Simulation summary

amorphous InGaZnO4, O atom (bonded to 3 In and 1 Zn; 2.73 Å from the defect) at an O vacancy holding one H (charge +1; as H on metal; the missing O was bonded to 3 In; nearest metals In at 2.0 Å, In at 2.1 Å, In at 2.3 Å, Zn at 3.1 Å and In at 3.1 Å) by LAK on r2SCAN geometries (remark: such values missed their lab check; a learned potential made the glass) -> oxygen-17 quadrupolar coupling C_Q -1.97 MHz
polar orthorhombic (Pca21) ZrO2 with Y on 12.5% of the cation sites and compensating vacancies on 3.12% of the O sites, with the dopants filling adjacent cation planes in turn, normal to the polar phase's b axis, stress-free, Zr28Y4O62 cell by HSE06 (remark: not checked against measurements; the polar phase is strongly distorted) -> Hill-averaged bulk modulus 198 GPa, VRH shear modulus 89 GPa
α-cristobalite SiO2(101) with 4.9 single silanols per nm², band of the bend of CH bonded to two C and Ru (mixed with the C-C stretch of CH bonded to two C and Ru; the 4th highest in wavenumber of 5 such; 2 modes per cell) at the reacting site after the step O-H* + Ru(EtCp)(dmpd) → O-Ru(EtCp)* + Hdmpd (dmpd = 2,4-dimethylpentadienyl), 1.6 nm² cell by r2SCAN+rVV10 (remark: the product may have lower forms) -> assigned motion's contribution to the vibrational band 60 %
bare Ru(0001), reaction [C4H7O2]* + Hf(NMe2)4 → NMe2* + [C4H7O2]Hf(NMe2)3* (Hf(NMe2)4 = tetrakis(dimethylamido)hafnium) at a full inhibitor layer of butanoic acid (bound by nPrCOOH → C4H7O2* + ½ H2; 6.3 per nm²), 1.57 nm² cell, gas at 10 Pa by transition-state theory on r2SCAN+rVV10 (remark: not checked against measurements; a surface atom is drawn up, over an unknown barrier; from a constrained structure, not a true saddle; with estimated vibrations) -> log10 of the prefactor of the reaction from the adsorbed state in s⁻¹ at 250 °C 8.6, log10(k/s⁻¹) from the adsorbed state at 250 °C -77.2
COF2 adsorbed on the hydroxylated α-Al2O3 (0001) surface (15.3 bridging OH nm⁻²), molecularly adsorbed at 0.73 per nm² by r2SCAN+rVV10 (remark: not checked against measurements) -> binding energy to the surface (negative if bound) -0.58 eV
gas-phase ion-pair production with cation rearrangement (e⁻ + Ru(O)H2 → RuH2⁺ + O⁻ + e⁻) by B2GP-PLYP-D3(BJ)//ωB97X-D3(BJ) (remark: not checked against measurements) -> Eth (thermochemical, 0 K) 11.28 eV
pristine (111) facet of Cu, ordered monolayer of the alcohol C4H10O (R-OH → RO* + ½ H2, R = butyl), 3.64 molecules/nm², 1 per cell by optB88-vdW on rev-vdW-DF2 geometries (remark: this kind of calculation missed its lab check; such changes were mostly too negative; noisy by about 0.05 eV) -> work function shift ΔΦ on coating -1.45 eV
MoO2I* → MoOI* + O* on Mo(110) with 6.2 × 10¹⁴ O atoms/cm² present beforehand, 1.12 nm² of surface per periodic cell by rev-vdW-DF2 (remark: this method missed its lab check on clean surfaces' barriers; the layer rearranges into a higher form than its reference, and a lower one may exist; the clean surface's value is doubtful) -> transition-state destabilisation relative to the clean surface, both energies referenced to the gas (positive = less stable) 1.65 eV
diamond cubic Si, substitutional vanadium dopant, q = -1, 2 unpaired spins by r²SCAN -> diagonal element of the isotropic on-site force-constant matrix of V 12.2 eV/Å²
amorphous Si3N4 surface with 4.3 NH2 nm⁻² and 4.3 NH nm⁻², H2 adsorbed on a full inhibitor layer of benzotriazole (bound by benzotriazole + NH2* → C6H4N3* + NH3; 3.4 per nm²), cell footprint 1.16 nm² by r2SCAN+rVV10 (remark: one patch of a glass that a learned potential made; the slab has a lower form) -> difference in cell dipole moment, after minus before adsorption (positive if its positive end points outward) -0.01 e Å, zero-point energy (ZPE) contribution to the adsorption energy 0.05 eV, harmonic ΔS of adsorption at 250 °C and 1 bar -74 J/(mol K)
the gas-phase dissociative ionization e⁻ + CdH2 → CdH + H⁺ + 2 e⁻ by r2SCAN-D4//ωB97X-D3(BJ) (remark: not checked against measurements) -> Eth (thermochemical, 0 K) 16.56 eV
substrate-free HfO2 film 12 cation layers thick, cut parallel to the (100) plane of the antipolar Pbca crystal, hkl relative to a 10.0 Å × 5.2 Å × 5.0 Å cell, unpassivated by r2SCAN+rVV10 (remark: not checked against measurements) -> mean bond length in cation plane 1 from each surface, averaged over both sides 2.075 angstrom, mean bond length in cation plane 2 from each surface, averaged over both sides 2.128 angstrom, mean bond length in cation plane 3 from each surface, averaged over both sides 2.134 angstrom, mean bond length in cation plane 4 from each surface, averaged over both sides 2.132 angstrom, mean bond length in cation plane 5 from each surface, averaged over both sides 2.132 angstrom, mean bond length in cation plane 6 from each surface, averaged over both sides 2.132 angstrom